Calculated properties

r²SCAN ΔSCF run on a-InGaZnO₄ at a low density of 4.75 g/cm³, O atom (neighbours Ga at 1.88 Å (which has 4 O), In at 2.07 Å (5 O), In at 2.12 Å (5 O); 2.76 Å from the defect) at an O vacancy holding one H (charge +1; as H on metal; the missing O was bonded to 2 Ga and 1 Zn; nearest metals Zn at 2.0 Å, Ga at 2.5 Å, Ga at 3.3 Å, In at 3.6 Å and In at 3.7 Å) (remark: not checked against measurements; a learned potential made the glass; includes a lasting rearrangement of the glass; without the cell's charged background, about 0.2 eV higher per unit of positive charge) finished: EB(O 1s) − ⟨EB(O 1s, defect-free film)⟩ = 0.09 eV
LAK ΔSCF on r²SCAN geometries run on amorphous In-Zn-O with In:Zn = 1:3, O atom (neighbours Zn at 1.94 Å (which has 4 O), Zn at 2.05 Å (5 O), In at 2.09 Å (5 O), In at 2.24 Å (5 O); 2.53 Å from the defect) at interstitial H (charge -1; as H on metal; nearest metals Zn at 1.6 Å, Zn at 1.8 Å, In at 2.2 Å, Zn at 2.6 Å and Zn at 3.4 Å) (remark: not checked against measurements; a learned potential made the glass; usually not the lowest form at this charge; includes a lasting rearrangement of the glass; without the cell's charged background, about 0.2 eV higher per unit of positive charge) finished: EB(O 1s) − ⟨EB(O 1s, defect-free film)⟩ = 0.09 eV
PBEsol ΔSCF on HSE06 geometries run on Si(001)–SiO₂ interface model 2, O atom (bonded to 2 Si at 1.62 Å with an angle of 124°; 3.3 Å from the defect's centre; 5.0 Å into the amorphous SiO2 from the interface) at an O vacancy (charge 0; 5.2 Å into the amorphous SiO2 from the interface) in a stack (remark: atoms' shifts narrowly missed their lab check; one small model of the interface) finished: O 1s chemical shift relative to the same atom in the absence of the defect = 0.05 eV, initial-state component of the O 1s CLS vs. the same atom in the defect-free cell = 0.10 eV, final-state component of the O 1s CLS vs. the same atom in the defect-free cell = -0.05 eV
r²SCAN ΔSCF run on monoclinic gallium oxide, arsenic on the gallium site (As_Ga), charge 0, on the Ga site with 6 O at 1.94 to 2.07 Å, atom: O with 2 Ga at 1.86 to 2.04 Å and 1 As at 1.91 Å, 1.9 Å from the defect (remark: such values missed their lab check) finished: O 1s binding energy shift with respect to the corresponding site in the pristine bulk = 0.32 eV, O 1s core-level binding energy shift relative to the average over O sites in the perfect crystal = 0.10 eV, initial-state term of ΔEB(O 1s) (defective minus perfect crystal, same site) = 0.65 eV, final-state contribution to the O 1s core-level shift relative to the same site in the perfect crystal = -0.33 eV
r²SCAN ΔSCF run on rutile tin dioxide, nitrogen–zinc defect pair (N_O–Zn_Sn), charge +3, atom: O with 1 N at 1.28 Å and 2 Sn at 2.35 to 2.40 Å, 1.3 Å from the defect (remark: such values missed their lab check; less sure, as charge may have moved towards the hole) finished: O 1s binding energy shift with respect to the pristine bulk = 3.70 eV, final-state contribution to the O 1s core-level shift relative to the perfect crystal = -0.05 eV
HSE06 ΔSCF on r²SCAN geometries run on monoclinic HfO2 in P21/c, Rh on Hf's site, charge -1, atom: O with 3 Hf at 2.14 to 2.26 Å and 1 Rh at 2.23 Å, 2.2 Å from the defect (remark: such values missed their lab check) finished: O 1s binding energy shift with respect to the corresponding site in the pristine bulk = -0.64 eV, O 1s core-level binding energy shift relative to the average over O sites in the perfect crystal = -0.38 eV
r²SCAN ΔSCF on HSE06 geometries run on orthorhombic-phase (100) Hf₀.₅Zr₀.₅O₂ on top of a-SiO₂, O atom (bonded to 1 Si at 1.69 Å, 1 Zr at 2.17 Å and 1 Hf at 2.24 Å; 3.7 Å from the defect's centre; 1.2 Å into the orthorhombic Hf0.5Zr0.5O2 from the interface) at an O vacancy (charge +2; 2.1 Å into the amorphous SiO2 from the interface) in a stack (remark: atoms' shifts narrowly missed their lab check; one small model of the interface; the alloy is an ordered stand-in; includes a wider rearrangement of the stack) finished: O 1s chemical shift relative to the same atom in the absence of the defect = 0.94 eV
PBEsol ΔSCF on r²SCAN+rVV10 geometries run on bare NiAl(110) surface, O atom (bonded to H and C, and to Al of the surface) of intact adsorbed CF3COOH, 1.08 nm⁻² coverage (remark: not checked against measurements) finished: O 1s core-electron binding energy shift (ΔCEBE) from the O with bonded neighbours H and C in CF₃COOH vapour, once the pre-adsorption work function is added to the surface value = -3.51 eV